Simulation summary

At the PBEsol ΔSCF on r²SCAN+rVV10 geometries level, a surface Ti atom (bonded to 5 N, and to Cl of the adsorbate; level with the adsorbate-free surface's top heavy atom) beside reacted SiH3Cl (split into SiH3 (on N and Ti) and Cl (on Ti)) on clean TiN(100) (at a coverage of 0.86/nm²) (remark: its lab check passed, but had no case like this; other products may be lower) shows a Ti 2p3/2 chemical shift referenced to the substrate's own Ti 2p3/2 line of 0.15 eV.